First-principles data

At the r2SCAN with HSE06 band edges level, Cl on N's site in GaAl7N8 in Cm (an ordered alloy, on the 4b site with 3 Al + 1 Ga neighbours at a mean 1.90 Å) (remark: such peaks were too low in GaN) shows a vertical emission energy for radiative hole capture by the +1 state of 2.95 eV.
According to RPBE at r2SCAN's lattice, carbon substituting for silicon complexed with hydrogen in an interstitial position (C_Si–Hᵢ) in beta-trisilicon tetranitride in P6₃/m (charge -3, C1 symmetry) (remark: further local modes may be missing) has a carbon–hydrogen bond distance in the defect center of 1.076 angstrom.
At the ωB97M-V//ωB97X-D3(BJ) level, the gas-phase dissociation Rh(CO)(CNMe)⁺ → Rh(CO) + CNMe⁺ (CNMe: methyl isocyanide) (remark: not checked against measurements; a ground state's spin is unsure) shows a ΔE of dissociation at 0 K of 6.25 eV.
At the transition-state theory on r2SCAN+rVV10 level, the reaction O-[C2H6ClSi]* + HfCl4 → O-HfCl3* + [C2H6ClSi]Cl at a full inhibitor layer of dichlorodimethylsilane (bound by SiMe2Cl2 + H* → SiC2H6Cl* + HCl; 2.8 per nm²) on OH-terminated amorphous SiO₂ (4.1 OH nm⁻²) (1.45 nm² cell, gas at 10 Pa) (remark: not checked against measurements; one patch of a glass that a learned potential made; the slab has a lower form; with estimated vibrations) shows a log10 of the net rate per site in s⁻¹ at 150 °C, ignoring competing reactions of -18.0, a log10 of the net rate per site in s⁻¹ at 250 °C, ignoring competing reactions of -14.7 and a log10 of the net rate per site in s⁻¹ at 350 °C, ignoring competing reactions of -12.5.
At the r2SCAN level, an O atom (neighbours Zn at 1.87 Å (which has 4 O), Zn at 1.89 Å (4 O), In at 2.12 Å (5 O); 2.62 Å from the defect) at interstitial H (charge 0; as H on metal; nearest metals Zn at 1.7 Å, In at 2.4 Å, Zn at 2.7 Å, Zn at 3.0 Å and Zn at 3.8 Å) in amorphous InGaZnO4 of low density (5.53 g/cm³) (remark: a learned potential made the glass; the structure isn't a minimum in HSE06; this form is never the stable one in HSE06) shows a ¹⁷O isotropic hyperfine coupling constant of -26.9 MHz, a smallest-magnitude principal component of the oxygen-17 hyperfine interaction of -2.3 MHz, a principal value of A(¹⁷O) with the second-largest magnitude of -2.6 MHz and a largest-magnitude principal value of the ¹⁷O hyperfine tensor of -75.9 MHz.
According to ωB97X-D3(BJ), gaseous TeMe2 (name: dimethyltellurium) has a tellurium–carbon distance (centre to ligand) of 2.126 angstrom and a bond angle ∠(C–Te–C) of 94 deg.
At the DD-r2SCAN level, a missing oxygen atom complexed with hydrogen in an interstitial position (v_O–Hᵢ) in bixbyite diindium trioxide (net spin 1 μB at charge +2 and 0 μB at charge +1, in a metastable form at charge +1) (remark: one charge is never the lowest (negative U); the pair isn't bound at some charges; the host also self-traps holes; such barriers missed their lab check, and real ones can be far lower) shows a hole capture barrier Eb (classical, CCD, initial charge state q = +1) of 1.43 eV.
At the PBEsol level, an individual Ir adatom on W(110) at +3% (tensile) in-plane biaxial strain (remark: not checked against measurements) shows a hopping barrier along the easiest diffusion direction of 0.880 eV.
According to PBE0-D3(BJ)//ωB97X-D3(BJ), gaseous C7F8 (name: octafluorotoluene) (remark: not checked against measurements) has a vertical detachment energy of the anion of 2.02 eV.
According to r2SCAN+rVV10, wz-GaN:Sr,Sn with 25% Sr and 25% Sn as percentages of all cation sites (stress-free, one quasi-random Ga24Sr12Sn12N48 cell) has a volume per cation of 28.62 Å3, an axial ratio of 1.588 and a mean dimensionless internal parameter, u of 0.3844.
At the ωB97M-V//ωB97X-D3(BJ) level, the gas-phase dissociative ionization e⁻ + SiMeCl2 → SiCl2⁺ + CH3 + 2 e⁻ (remark: not checked against measurements) shows a thermochemical threshold at 0 K of 11.53 eV.
According to LDA, Si-doped m-ZrO₂ (space group P21/c), 3.12 cat.% Si, with uncompensated O vacancies at 1.56% of O sites (stress-free, one quasi-random Zr31SiO63 cell) (remark: not checked against measurements) has a calculated band gap (counting any defect levels) of 0.83 eV.